First-principles data

At the DD-PBE0 on HSE06 geometries level, the magnesium–gallium complex (Mg$_\text{Al}$–Ga$_\text{Al}$) in alpha-aluminum oxide (charge 0, spin 1/2, about C1 symmetry) shows a total aluminum spin population of -0.02 electrons, a total gallium spin population of 0.00 electrons, a total magnesium spin population of 0.00 electrons and a total oxygen spin population of 1.02 electrons.
According to DFT-r2SCAN, germanium at the niobium position (Ge$_\text{Nb}$) in niobium disilicide (P6$_2$22) has a Bader charge on Ge of -0.20 e, a local magnetic moment on Ge of 0 Bohr magnetons, a defect relaxation volume of 4.3 Å³, a shortest Ge-Si interatomic distance of 2.49 Å and a shortest Ge-Nb interatomic distance of 2.87 Å.
According to DFT-HSE06, the manganese–boron complex (Mn$_\text{Ga}$–B$_\text{Ga}$) in gallium nitride (charge 0, spin 2, about C1 symmetry, nucleus: Mn with 4 N at 1.98 to 2.00 Å, part of the defect and with the most spin) (remark: not checked against measurements) has a C$_Q$(⁵⁵Mn) of -23.2 MHz and an asymmetry parameter of the electric-field-gradient (EFG) tensor of 0.38.
According to r²SCAN+rVV10, the reaction Ge-O + NH3 → Ge-NH2 + H-O of one molecule with one Ge-O bond in amorphous GeO2 (at one 1.75 Å bond picked for a low transition state, with the attacked Ge bonded to 4 O, and the leaving O to 2 Ge at an angle of 160° to the bond) (remark: a learned potential made the glass) has a zero-point energy correction to the pre-reaction complex energy (relative to the free gas and the empty glass) of 0.15 eV.